Computed values

Within HSE06 ΔSCF on r2SCAN geometries, a Ga atom (neighbours O at 1.86, 1.92, 1.93 and 2.20 Å; H at 1.59 Å; nearest metal Zn at 2.94 Å; 1.59 Å from the defect) at interstitial H (charge -1; as H on metal; nearest metals Ga at 1.6 Å, Zn at 2.3 Å, Zn at 2.5 Å, In at 3.1 Å and Ga at 3.1 Å) in a-InGaZnO4 (cooling rate 270 K/ps) (remark: not checked against measurements; a learned potential made the glass; usually not the lowest form at this charge; without the cell's charged background, about 0.2 eV higher per unit of positive charge) is found to have a Ga 2p core-level binding energy shift relative to the Ga average in the defect-free film of -0.34 eV.
A Ga atom (neighbours O at 1.84, 1.85, 1.88 and 1.94 Å; nearest metal Ga at 2.75 Å; 2.06 Å from the defect) at an O vacancy (charge +1; the missing O was bonded to 3 Ga; nearest metals Ga at 1.9 Å, Ga at 2.1 Å, Ga at 2.4 Å, Ga at 2.8 Å and Zn at 3.1 Å) in a-GaZnO (Ga:Zn = 2:1) was studied in LAK on r2SCAN geometries (remark: not checked against measurements; a learned potential made the glass; the isotropic part lacks core polarization; this form is never the stable one in HSE06), where its ⁶⁹Ga Fermi-contact hyperfine constant equals 115 MHz, its ⁶⁹Ga hyperfine tensor eigenvalue closest to zero equals 99.0 MHz, its intermediate-magnitude principal value of the ⁶⁹Ga hyperfine tensor equals 101 MHz and its largest-magnitude ⁶⁹Ga A-tensor principal component equals 143 MHz.
Within r2SCAN+rVV10 + transition-state theory with a kT/h prefactor, an O3≡Ge• dangling bond near the GeO2/Ge(001) interface (3.7 Å into the amorphous GeO2 from interface 2, total charge 0, reaction: Ge-H + H′2 → Ge-H′ + HH′) (remark: one path at one site in one model; the products have a lower arrangement; not checked against measurements) is found to have a base-10 logarithm of the reverse rate constant (s⁻¹) including zero-point energy at 125 °C of -22.7 and a base-10 logarithm of the reverse rate constant (s⁻¹) including zero-point energy at 400 °C of -7.9.
the splitting of adsorbed SiN into nitrogen and silicon adatoms on the aluminum-terminated (110) face of gamma-phase TiAl was studied in optB88-vdW//rev-vdW-DF2 (remark: not checked against measurements), where its reaction energy with each species adsorbed separately equals -0.09 eV.
An O atom (in C6H15HfO3; bonded to C and Hf; one of 2 alike) of the adsorbed product of the step O-Hf(OiPr)3* + H2O → O-Hf(OH)(OiPr)2* + iPrOH (earlier: Hf(OiPr)4 monomer binds at O-H and loses OiPr as iPrOH) on (101) surface of α-cristobalite SiO2 with a single-silanol density of 4.9 nm⁻² (coverage = 0.61/nm2) was studied in r2SCAN+rVV10 (remark: the product may have lower forms), where its bond distance R(O–C) equals 1.42 Å, its bond distance R(O–Hf) equals 1.91 Å and its height h above the top non-H atom of the adsorbate-free slab equals 2.5 Å.
the gas-phase reaction Co(CO)2(NO)(PH3) → Co(CO)(NO)(PH3) + CO was studied in r2SCAN-D4//PBE0-D3(BJ) (remark: this method missed its lab check; the functionals disagree widely; the program warned about an electronic state), where its bond strength as the dissociation enthalpy at T = 298 K equals 201.3 kJ mol⁻¹.
Within r2SCAN+rVV10, tetragonal (P42/nmc) ZrO2 with Ti on 6.25% of the cation sites (clamped to the polar phase's (001) plane at +1% biaxial strain, in its own lowest orientation, one quasi-random Zr30Ti2O64 cell) (remark: the tetragonal cell is distorted, and is tetragonal only on average) is found to have a mean Bader charge on Ti atoms of 2.34 e, a mean Bader charge on Zr atoms of 2.69 e and a mean Bader charge on O atoms of -1.34 e.
Within PBEsol, MnP-type nickel monosilicide (Pnma, No. 62) (remark: not checked against measurements) is found to have a squared Drude plasma frequency (ħω_p)² along a of 31.9 eV², a bb component of the squared intraband plasma frequency, (ħω_p,bb)² of 29.9 eV² and a ħ²ω_p² (Drude, E ∥ c) of 23.9 eV².
Within transition-state theory on r2SCAN+rVV10, the reaction MoO2Cl2 → MoO2Cl* + Cl* at a full inhibitor layer of 1,2,4-triazole (bound by triazole → C2H2N3* + ½ H2; 5.6 per nm²) on bare TiN(100) (1.78 nm² cell, gas at 10 Pa) (remark: not checked against measurements; with estimated vibrations) is found to have a kB T² d ln k/dT for the reaction from the adsorbed state at 400 °C of 1.94 eV, a log10 of the frequency factor for reaction of the adsorbed molecule in s⁻¹ at 400 °C of 13.2, a log10[k(400 °C)/s⁻¹] for the adsorbed precursor state reacting of -1.3, a log10 of the back-reaction rate constant in s⁻¹ at 400 °C of 2.2 and a log10(r_fwd / s⁻¹) per site at 400 °C, reverse reaction neglected of -9.4.
Within r2SCAN+rVV10, the etch step F2(g) → F (on 1 O and 1 Zr) + F (on 1 Zr) (F2 breaking its F-F bond) on bare (-111)-oriented monoclinic ZrO2 surface (cell area 1.33 nm²) (remark: not checked against measurements; no saddle was found) is found to have an Ea from the start of the path of 0.00 eV.
The reaction O-H* + AlMe2(OiPr) → O-AlMe(OiPr)* + CH4 (first ligand exchange) on non-crystalline Ta2O5 with 4.7 surface OH per nm² (1.27 nm² supercell) was studied in r2SCAN+rVV10 (remark: one patch of a glass that a learned potential made), where its length of the newly formed Al-O bond in the product equals 1.84 Å.
Within r2SCAN molecular dynamics, the recoil ejection of Cl from the surface of Si0.5Ge0.5(100)-(2×1), with one Cl on each dimer atom (kick along the outward normal to the Cl atom, which has 1 Cl-Si bond to the surface and lies 0.11 Å below the highest atom, 1.22 nm² cell at 0 K, one trajectory after a recoil of 5.278 eV) is found to have a magnetic moment from the spin density inside the Cl's atomic spheres at a simulation time of 10.02 fs of 0.00 Bohr magnetons, a magnetic moment from the spin density inside the Cl's atomic spheres at a simulation time of 22.23 fs of 0.00 Bohr magnetons, a magnetic moment from the spin density inside the Cl's atomic spheres at a simulation time of 37.58 fs of 0.00 Bohr magnetons, a magnetic moment from the spin density inside the Cl's atomic spheres at a simulation time of 58.19 fs of 0.39 Bohr magnetons and a magnetic moment from the spin density inside the Cl's atomic spheres at a simulation time of 82.04 fs of 0.51 Bohr magnetons.
Within rev-vdW-DF2, the reaction TaI5* + AlI3* → AlI4* + TaI4* on Al-terminated Al3Ta(110) (remark: this method puts whole depositions too far uphill; a bond is so stretched that an adsorbate may be little more than its pieces) is found to have a reaction energy with each species adsorbed separately of -0.65 eV.
Within LAK on r2SCAN geometries, a Ga atom (neighbours O at 1.79, 1.83 and 1.84 Å; nearest metal Ga at 2.88 Å; 1.75 Å from the defect) at an O vacancy (charge +1; the missing O was bonded to 2 Ga and 1 Zn; nearest metals Ga at 1.7 Å, Ga at 1.7 Å, Zn at 2.2 Å, Zn at 2.7 Å and Zn at 3.6 Å) in a-GaZnO (Ga:Zn = 1:2) (remark: not checked against measurements; a learned potential made the glass; the isotropic part lacks core polarization; this form is never the stable one in HSE06) is found to have a ⁶⁹Ga Fermi-contact hyperfine constant of 339 MHz, a ⁶⁹Ga hyperfine tensor eigenvalue closest to zero of 290 MHz, an intermediate-magnitude principal value of the ⁶⁹Ga hyperfine tensor of 291 MHz and a largest-magnitude ⁶⁹Ga A-tensor principal component of 434 MHz.
Within optB88-vdW//r2SCAN+rVV10, the reaction C2H5O* + H2O → EtOH + OH* at a full inhibitor layer of ethanol (bound by EtOH → C2H5O* + ½ H2; 5.7 per nm²) on clean Ru(0001) (surface cell area 1.57 nm²) (remark: r2SCAN+rVV10 missed its lab check on layers' densities and losses; a barrierless path may exist) is found to have an ETS − E(separated reactants) of -0.29 eV.
Within r2SCAN, an ordered alloy formed by replacing 1 out of every 2 Ga atoms with Sc in gallium(III) nitride (GaN) (P6_3mc, No. 186) (wurtzite phase, neutral P3m1 GaScN2 cell with complete (0001) layers of Sc, sheared on the (10-10) plane in the [-12-10] direction, remaining stresses relaxed to zero) is found to have a true stress in shear at 1.4% strain of 1.02 GPa, a true stress in shear at 3.5% strain of 2.52 GPa, a true stress in shear at 7% strain of 4.78 GPa, a true stress in shear at 10.5% strain of 6.57 GPa, a true stress in shear at 14% strain of 7.79 GPa and a true stress in shear at 17.5% strain of 8.26 GPa.
Within ωB97X-D3(BJ), gaseous Ta(NEtMe)2 (name: bis(ethylmethylamido)tantalum) is found to have a center–ligand internuclear distance R(Ta–N) of 1.945 Å and a θ_N-Ta-N of 133 deg.
Within transition-state theory on r2SCAN+rVV10, Mo(CO)6 adsorbed on a full inhibitor layer of methanesulfonic acid (bound by MeSO3H → CH3SO3* + ½ H2; 6.1 per nm²), less one molecule per cell, on clean W(110) (surface cell area 1.48 nm²) (remark: not checked against measurements; the reference layer relaxed to a lower form; with estimated vibrations) is found to have a log10(k_des/s⁻¹) for molecular desorption at 150 °C of 12.9.
MeSO3H adsorbed on bare β-Mo2N(001) (coverage 0.69 per nm², reacted: split into CH3SO2 (on Mo) and OH (on Mo), 1 S-O bond opened) was studied in vdW-DF2 (remark: the same calculation in r2SCAN+rVV10 missed its lab check; the surface is metastable, as it has a lower form; other products may be lower), where its reactive chemisorption energy, gas-phase reference (negative = exothermic) equals -4.43 eV.
Within PBEsol, monoclinic (P21/c) ZrO2 with Ta on 12.5% of cation sites and N on 6.25% of anion sites (stress-free, Zr28Ta4O60N4 SQS supercell, one configuration) (remark: not checked against measurements) is found to have a calculated VBM–CBM gap (counting any defect levels) of 3.04 eV.
Within r2SCAN with half a core hole, an O atom (of a hydroxyl; neighbours In at 2.24 Å (which has 5 O), In at 2.33 Å (6 O), In at 2.37 Å (6 O), Zn at 2.49 Å (5 O); H at 0.972 Å; 0.97 Å from the defect) at interstitial H (charge +1; as a hydroxyl; nearest metals Zn at 2.5 Å, In at 2.7 Å, Zn at 2.7 Å, In at 2.8 Å and Zn at 2.8 Å) in In-Ga-Zn oxide (amorphous, 3:1:1 metal atomic ratio) (spectrum broadened by 1 eV, photon energies calibrated using the experimental ZnO peak) (remark: not checked against measurements; a learned potential made the glass) is found to have an O K-edge XAS peak cross-section (1st of 4 peaks) of 0.90 Mb, a σ_abs at O K-edge peak 2 of 4 of 1.14 Mb, an O K-edge absorption cross section at the 3rd of 4 peaks of 1.07 Mb and an O K-edge XAS peak cross-section (peak 4 of 4) of 0.53 Mb.
Within r2SCAN+rVV10, the reaction Hf-O + HCl → Hf-Cl + H-O of one molecule with one Hf-O bond in amorphous phase of HfSiO4 (at one 2 Å bond picked for a low transition state, with the attacked Hf bonded to 6 O, and the leaving O to 1 Si and 1 Hf at an angle of 164° to the bond, in the product) (remark: a learned potential made the glass; other bonds change too; the molecule falls apart with no barrier; the attacked bond doesn't fully break) is found to have a Bader charge on the attacked Hf atom of 2.64 e, a partial charge (Bader) on the leaving O of -1.45 e, a net atomic charge of the molecule's Cl from Bader analysis of -0.70 e and a Bader charge on the transferred H atom of 0.64 e.
BH adsorbed on Ni(111) (supercell area of 0.85 nm²) was studied in rev-vdW-DF2, where its work function at an adsorbate density of 1.2 nm⁻² equals 5.38 eV, its mean Bader partial charge summed over each adsorbate, at 1.2 adsorbates per square nanometer equals 0.07 e, its work function at an adsorbate density of 4.7 nm⁻² equals 5.42 eV, its mean Bader partial charge summed over each adsorbate, at 4.7 adsorbates per square nanometer equals 0.10 e, its work function at an adsorbate density of 7.1 nm⁻² equals 5.45 eV and its mean Bader partial charge summed over each adsorbate, at 7.1 adsorbates per square nanometer equals 0.11 e.
Within r2SCAN+rVV10, acetic acid adsorbed on Si(100)-(2×1), with one H on each dimer atom (coverage 0.85 per nm², intact) (remark: at best metastable, as a reacted form is lower in r2SCAN+rVV10) is found to have a net atoms-in-molecules (Bader) charge on the adsorbate of -0.02 e and a ΔE_vac on adsorption of -0.43 eV.
Within HSE06 on r2SCAN geometries, an O atom (bonded to 3 In at 2.09 to 2.14 Å) in amorphous In-Ga oxide (In:Ga = 2:1) (defect-free, quenched sample 2) (remark: such values missed their lab check; a learned potential made the glass) is found to have a ¹⁷O QCC (C_Q) of -3.24 MHz.
Within HSE06 on r2SCAN geometries, an O atom (bonded to 3 In and 1 Ga at 2.05 to 2.23 Å) in a-InGaO (In:Ga = 1:1) (pristine structure from quench run 1) (remark: such values missed their lab check; a learned potential made the glass) is found to have a ¹⁷O QCC (C_Q) of 1.60 MHz.
An O atom (bonded to 1 Ga and 2 Zn at 1.81 to 1.93 Å) in a-GaZnO (Ga:Zn = 1:5) (pristine structure from quench run 1) was studied in LAK on r2SCAN geometries (remark: such values missed their lab check; a learned potential made the glass), where its ¹⁷O QCC (C_Q) equals 3.45 MHz.
Si–O bond cleavage in Si(OSiH3)2F-OSiH3 (a cluster model of SiO2) by HCl in aqueous solution (with 3 extra water molecules treated explicitly, 1 mol L⁻¹ preassembled etchant, via an associative pathway) was studied in ωB97M-V/SMD//B3LYP-D4 (remark: this method missed its lab check), where its ΔE_elec of the reactant complex vs. separated reactants equals -39.2 kJ mol⁻¹, its electronic energy of the Si–Cl bond-forming first transition state with respect to the separated reactants equals 9.8 kJ mol⁻¹, its adduct-intermediate electronic energy measured from the reactants at infinite separation equals 10.1 kJ mol⁻¹, its ΔE(TS2, Si–O cleavage + H transfer) vs. separated reactants equals 35.5 kJ mol⁻¹ and its electronic energy change from the isolated reactants to the product complex equals 22.9 kJ mol⁻¹.
the surface step AlH2(N(CH3)2)* → AlH(N(CH3)2)* + H* on the Al-terminated Al3Ti(110) surface was studied in harmonic transition-state theory on r2SCAN+rVV10//rev-vdW-DF2 (remark: the same calculation in rev-vdW-DF2 missed its lab check on barriers), where its log10 kf(200 °C) in s⁻¹ equals 9.3, its log10 kf(300 °C) in s⁻¹ equals 10.0, its log10 kf(400 °C) in s⁻¹ equals 10.6, its log10 kb (s⁻¹ per site, unit coverages) at 300 °C equals 10.1 and its log10 of the reactive sticking probability at 300 °C equals 0.0.
Within rev-vdW-DF2, the reaction PF* → F* + P* on Si-terminated IrSi(011) (axes b < a < c) is found to have a transition-state F–P bond length for the bond being broken of 1.75 Å, a modulus of the imaginary harmonic frequency of the transition structure on a rigid slab of 91 cm-1, a net Bader charge on the adsorbate in the activated complex of -0.06 e and a zero-point vibrational energy correction to the forward reaction barrier of -0.02 eV.
Within r2SCAN, the Σ17 symmetric tilt CSL boundary with GB plane (410) and rotation axis [001] in fcc Al is found to have a minimum Al-Al distance of 2.59 Å.
Within LAK + Landauer transport, W on the Ru site at the Σ3 (112)[1-10] symmetric tilt grain boundary of CsCl-type RuAl (2.29 at/nm² of solute) (remark: the same calculation in r2SCAN missed its lab check on pure metals' clean boundaries; may not be converged) is found to have an impurity-induced excess boundary resistance (resistance × area) of 0.339 fΩ m², a specific resistance of 1.04 fΩ m², an average probability of electron reflection of 58.6 % and an area-normalized Landauer conductance of 0.5654 ×10¹⁵ S/m².